Simulation summary

MACE-MPA-0 (machine-learned potential) predicts that rhombohedral RhAgSe2 (space group R-3m) has an enthalpy of formation of -0.2 eV atom⁻¹. rSCAN gives orthorhombic CdLi2GeSe2Te2 (space group Ama2) (remark: doubtful: it includes the strain energy of another functional's geometry) an enthalpy of formation of -0.6 eV atom⁻¹. AM05 gives monoclinic Sn2CdNa6 (space group C2/m) (-1% equibiaxial strain in (100)) an atomic volume of 29 Å³/atom. LDA+SOC gives trigonal Pt2SnSSe5 (space group P3m1) (+3% equibiaxial strain in (0001)) a N(E) within ~0.2 eV of EF of 0.182 states/eV per atom.